According to transition-state theory on ωB97M-V//r2SCAN+rVV10, bis(ethylcyclopentadienyl)ruthenium adsorbed on a full inhibitor layer of CF3COOH (bound by CF3COOH + OH* → C2O2F3* + H2O; 3.4 per nm²), less one molecule per cell, on a-SiO₂ with a surface OH coverage of 4.1 per nm² (cell footprint 1.45 nm², gas pressure set to 10 Pa) (remark: not checked against measurements; one patch of a glass that a learned potential made; the slab has a lower form; with estimated vibrations) has a log10 of the fractional coverage of physisorbed or chemisorbed intact molecules in equilibrium with the gas at 250 °C, not counting reactions of -6.2.